Simulation summary

formula, space group, method, V/N [Å³/atom]
RbAgMg2Sb2, No. 99, DFT (PBEsol), 30.5
HfMo, Cmme, DFT (r2SCAN), 18.5